Simulation summary

Au1 Ir1 Zn2 in Cmmm was studied in DFT (r2SCAN), where its elastic tensor component C11 equals 312 GPa, its elastic tensor component C12 equals 162 GPa, its elastic tensor component C13 equals 123 GPa, its elastic tensor component C22 equals 200 GPa, its elastic tensor component C23 equals 169 GPa and its elastic tensor component C33 equals 248 GPa.
CaAgSn3 in Cmmm was studied in DFT (r2SCAN), where its reflectance at a wavelength of 450 nm equals 57 %, its reflectance at a wavelength of 550 nm equals 61 %, its reflectance at a wavelength of 633 nm equals 65 % and its reflectance at a wavelength of 650 nm equals 65 %.